Crystal	Case	Theory	Remark	Result
pristine Mo(110)	band of the skeletal bend at O bonded to C and two Mo (mixed with the Mo-O stretch of O bonded to C and two Mo; one mode per cell) at the reacting site after the step OMe* → H2C=O* + H* (earlier: OMe is adsorbed alone), computational cell 1.1 nm² in area	PBEsol	not checked against measurements; the product may have lower forms	IR intensity per cell with the field normal to the surface 0.8 km/mol
indium phosphide InP	In-site Sn paired with a vacant P site (Sn(In)–Va(P)), charge +1, spin 1/2, about Cs symmetry, nucleus: Sn with 3 P at 2.61 Å, part of the defect, 3.85 Å from the atom with the most spin	PBEsol on HSE06 geometries	this charge is never the stable one; the isotropic part lacks core polarization	isotropic ¹¹⁹Sn hyperfine coupling constant A_iso -4581 MHz; axial component b of the tin-119 hyperfine tensor (A∥ = A_iso + 2b) -37.8 MHz
the reaction Cu(cyclo[CCHCHCHCH])(P(CH3)3)* → Cu(P(CH3)3)* + cyclo[CCHCHCHCH]* on Al-terminated θ-CuAl2(001)	-	optB88-vdW//rev-vdW-DF2	this method puts whole depositions too far uphill	ΔE_rxn (species adsorbed separately) -0.71 eV
amorphous In-Ga-Zn oxide (In:Ga:Zn = 2:1:3)	Ga atom (bonded to 4 O; 2.91 Å from the defect) at an O vacancy holding one H (charge -1; as H on metal; the missing O was bonded to 2 In and 2 Zn; nearest metals In at 1.4 Å, In at 2.3 Å, Zn at 2.4 Å, Zn at 3.1 Å and Zn at 3.1 Å)	HSE06 on r²SCAN geometries	such values missed their lab check; a learned potential made the glass; it may ionize in a larger cell; metals trap two of the electrons, and in HSE06 such forms are almost never as stable as charge +1	⁷¹Ga quadrupole coupling C_Q (eQV_zz/h) 20.2 MHz
near-interface H interstitial in HfO2/Si(001)	0.5 Å into the Si from interface 2, the lower (001) face of Si against HfO2, bonded to 1 O at charge +1, bonded to 2 Hf at charge -1	r2SCAN	one site in one model; shallow levels aren't counted; its depth differs with its charge	stable charge state q for E_F = E_V (Si) 1 e; equilibrium defect charge for the Fermi level at E_C of Si -1 e
reaction 11/8 Mo5Si3(s) + MoF6(g) → 21/8 Mo3Si(s) + 3/2 SiF4(g)	-	RPBE//rev-vdW-DF2	this method missed its lab check, putting depositions too far uphill	electronic contribution to the reaction energy -4.84 eV; reaction free energy at 200 °C with each gas at 1 bar -5.10 eV; reaction free energy at 300 °C with each gas at 1 bar -5.16 eV; reaction free energy at 400 °C with each gas at 1 bar -5.22 eV
reaction [Pd(H2O)4]²⁺ + C10H12N2O8⁴⁻ = [Pd(C10H12N2O8)]²⁻ + 4 H2O in water	ligand, in any protonation state: ethylenediaminetetraacetate	r²SCAN-D4/SMD//B3LYP-D4 with no outer waters	the same calculation in ωB97M-V/SMD missed its lab check; the method's mean absolute error on like measurements is 10.1 log units	log10 of the association constant at 25 °C 59.0
2D NbOI2 (monolayer, NbOI2 prototype)	+1% equibiaxial strain, relaxation seeded with a polar structure	LDA	not checked against measurements	2D stress along the metal-oxygen chain axis, positive if tensile 1.90 N/m; 2D stress along the halogen-bridging direction, tension positive 0.72 N/m
Ar at the [1-210](10-12) STGB in hcp Ru (tilt axis [1-210], boundary plane (10-12))	segregation site: most compressed Ru, boundary area per solute atom = 0.69 nm²	r2SCAN	this method missed its lab check	energy of the segregated solute minus that of the solute on a substitutional site in bulk Ru -0.64 eV
the reaction SiH2Cl2* → SiH2Cl* + Cl* on Co/Si-terminated CoSi(100) precovered with 1.9 (Cp) per nm²	1.56 nm² cell	RPBE//rev-vdW-DF2	the barrier may be too high, as the path starts above the reactants' lowest state; the clean surface's value is doubtful; the clean surface's cell may differ in width	change in apparent activation energy relative to the clean surface, both measured from the gas phase 0.08 eV
Ta-terminated (0001) face of θ-TaN	ordered monolayer of the phosphonic acid C6H7O3P (R-PO(OH)2 → RPO3H* + ½ H2, R = phenyl)	optB88-vdW on rev-vdW-DF2 geometries	not checked against measurements; the uncoated surface has a lower, rebuilt form; a small difference, which magnifies errors; at one density or more, not every molecule is bonded to the surface; at one density or more, a ring has leant over, and binds through its carbons; at one density or more, a proton has passed between the heads, so the equation gives their average form; at one density or more, a packing that reacted further is lower, so the layer may not last	incremental reaction energy per added molecule (3.36 → 3.84 nm⁻², negative if exothermic) -6.5 eV
dried a-SiO2 with strained, exposed Si atoms and 1.4 free OH groups per nm²	C atom (bonded to H, 2 C and Hf; one of 10 alike) of intact adsorbed HfCp2Cl2, areal coverage of 0.69 per square nanometer	r²SCAN ΔSCF on r²SCAN+rVV10 geometries	not checked against measurements; one small patch, and a learned potential made the glass; the surface is metastable, as it has a lower form	core-level C 1s binding-energy shift (relative to C bonded to H, 2 C and Hf in gaseous HfCp2Cl2) 0.57 eV; initial-state part of the C 1s shift (relative to C bonded to H, 2 C and Hf in gaseous HfCp2Cl2) 1.21 eV; final-state (screening) part of the C 1s shift (relative to C bonded to H, 2 C and Hf in gaseous HfCp2Cl2) -0.64 eV
the aqueous oxidation of the Si-H bond of Si(SiH3)(OH)2-H (a cluster model of silicon) by H2O2 with HF	3 further explicit waters, etchant at 1 mol/L, its parts already together, multistep oxidation	ωB97M-V/C-PCM//B3LYP-D4	this method missed its lab check; probably too high, as this functional overestimates saddles with a long O-O bond	ΔG‡(25 °C, largest rise from reactants or any earlier minimum) 112.7 kJ mol⁻¹; log10 of the Eyring rate constant per bond (s⁻¹) at 25 °C and 1 M preassociated etchant -7.0
near-interface trivalent germanium (two Ge back bonds, one O back bond), HfO2 on Ge(001)	0.4 Å into the Ge from interface 2, the lower (001) face of Ge against HfO2, total charge 0, reaction: Ge• + H2O → Ge-OH + H	LC-ωPBE	one path at one site in one model; the start was held apart, and is no minimum; the released atom ends up bonded, not free; may include a change elsewhere in the stack; the path dips below its start; not checked against measurements	E_FS − E_IS 0.32 eV
wurtzite-type GaN with magnesium substituted on 16.7% and germanium on 16.7% of the cation sites	no applied stress, one quasirandom Ga32Mg8Ge8N48 supercell, lowest-energy route found for polarity inversion of 48 f.u., path unconstrained	r2SCAN	not checked against measurements	polarisation switching barrier 101.3 meV per formula unit
O diffusion along the Σ5(310)[001] symmetric tilt GB in bcc Nb	-	PBEsol	the same calculation in r2SCAN missed its lab check	ΔE_sub of O relative to the most stable O state there 1.25 eV; energy of O in the interstitial position above its ground-state configuration there 0.00 eV